DFT results

pristine Mo(110), surface Mo atom (bonded to 10 Mo, and to F and C of the adsorbate; level with the adsorbate-free surface's top heavy atom) beside intact adsorbed hexafluorobutadiene, at a coverage of 0.89/nm² / PBEsol ΔSCF on r2SCAN+rVV10 geometries (remark: its lab check passed, but had no case like this; at best metastable, as a reacted form is lower) / Mo 3d5/2 core-level binding energy (CLBE, Fermi-level reference, aligned to one measured peak) 227.82 eV / ΔBE(Mo 3d5/2) vs. the substrate peak -0.08 eV